Within LDA, Tl3SbAs2Te6 (space group C2/m) (remark: doubtful: it includes the strain energy of another functional's geometry) is found to have an energy of mixing from TlAsTe2 and TlSbTe2 in the R-3m structure of 4.855 meV/atom.